Computed values

Calculations on Mg diffusion in fcc Rh along the Σ3 (112) symmetric tilt grain boundary with tilt axis [1-10] with PBEsol (remark: the same calculation in r2SCAN missed its lab check) yield a ΔE_sub of Mg relative to the most stable Mg state there of 0.00 eV, an energy difference between the substitutional Mg–vacancy pair on Rh sites and the most stable state of Mg there of 1.24 eV and a ΔE_int for Mg (interstitial or interstitialcy, relative to the most stable Mg state there) of 2.81 eV. With PBEsol, we obtain for Mg diffusion in fcc Cu along the Σ3 (112) symmetric tilt grain boundary with tilt axis [1-10] (remark: the same calculation in r2SCAN missed its lab check) a ΔE_sub of Mg relative to the most stable Mg state there of 0.00 eV, an energy difference between the substitutional Mg–vacancy pair on Cu sites and the most stable state of Mg there of 0.62 eV and a ΔE_int for Mg (interstitial or interstitialcy, relative to the most stable Mg state there) of 1.13 eV. With PBEsol, we obtain for Mg diffusing along the Σ7 (321) grain boundary with symmetric tilt about [-111] in face-centred cubic Al (remark: the same calculation in r2SCAN missed its lab check) a ΔE_sub of Mg relative to the most stable Mg state there of 0.00 eV, an energy difference between the substitutional Mg–vacancy pair on Al sites and the most stable state of Mg there of 0.25 eV and a ΔE_int for Mg (interstitial or interstitialcy, relative to the most stable Mg state there) of 0.32 eV. With r2SCAN, we obtain for Mg migration along the N-terminated Rh(111)/TiN(111) coincidence interface (16:13 heterointerface supercell, azimuthal angle 13.9°, misfit strain of -0.4% and -0.4% accommodated in TiN) (remark: this method missed its lab check; an idealized interface) a ΔE_sub of Mg relative to the most stable Mg state there of 0.00 eV and an energy difference between the substitutional Mg–vacancy pair on Rh sites and the most stable state of Mg there of 0.40 eV.